RPBE ΔSCF on r2SCAN+rVV10 geometries predicts that an N atom (in C8H24N4Ta; bonded to 2 C and Ta, and to Mo of the surface) of reacted Ta(NMe2)5 (split into C8H24N4Ta (on Mo and O) and C2H6N (on Mo)) on Mo(110), with half a layer of O in threefold hollows (2×1) (coverage 0.89 per nm²) (remark: its lab check passed, but had no case like this; other products may be lower) has a core-level N 1s binding energy (from the Fermi level, calibrated to one measured line) of 398.69 eV.
PBEsol ΔSCF on r2SCAN+rVV10 geometries predicts that a C atom (in C9H15Pt; bonded to H, 2 C and Pt, and to Ir of the surface) of the adsorbed product of the step Pt(MeCp)Me3 → C9H15Pt* + H* (Pt(MeCp)Me3 dissociates at a C-H bond of the ring's methyl) on p(2×2)-O/Ir(111) (0.25 ML, fcc hollow) (coverage = 0.98/nm2) (remark: its lab check passed, but had no case like this; the product may have lower forms) has a core-level C 1s binding energy (from the Fermi level, calibrated to one measured line) of 284.44 eV.
r2SCAN+rVV10 gives AsH3 adsorbed at the bare (-111) face of monoclinic ZrO2 (coverage 0.75 × 10¹⁴ cm⁻², molecular state) a deformation energy of the surface of 0.06 eV, a deformation energy of the adsorbate of 0.03 eV, an interaction energy of the deformed adsorbate and surface of -0.68 eV, a nonlocal dispersion term of the adsorption energy of -0.19 eV, a zero-point energy change on adsorption of 0.05 eV and a highest harmonic wavenumber of the adsorbate of 2260 cm-1.
PBE0-D3(BJ)//ωB97X-D3(BJ) predicts that the gas-phase dissociative electron attachment e⁻ + Ta(NEt)Br3 → Ta(NEt)Br2 + Br⁻ (remark: not checked against measurements) has a thermochemical threshold energy at 0 K of 0.99 eV.